First-principles data

compound, functional, remark, zero-point energy correction at the permeation transition state relative to the free gas [eV]
one Ne atom on free-standing graphene with a divacancy whose 4 rim atoms each carry one H, r2SCAN+rVV10, -, 0.051
single Ar atom on free-standing monolayer 1H-MoSe2 with O substituting one Se in the top layer, r2SCAN+rVV10, bonds of the sheet break open; new bonds form within the sheet, 0.033